## dried non-crystalline SiO2 with strained, surface-exposed Si and free OH at an areal density of 1.4 nm⁻², surface Si atom (bonded to 4 O, and to O of the adsorbate; 1.5 Å below the adsorbate-free surface's top heavy atom) beside intact adsorbed butanal, coverage 0.69 per nm²
r2SCAN+rVV10 results
remark: one small patch, and a learned potential made the glass; the surface is metastable, as it has a lower form; at best metastable, as a reacted form is lower
Si-O bond length (min): 1.69 Å
largest bonded Si–O distance: 1.74 Å
r(Si_surf–O_ads): 1.84 Å